First-principles data

DFT (r2SCAN) run on Hf6TeO14 in #2, face: (3 1 -1) finished: share of the equilibrium shape on {31−1} = 14 %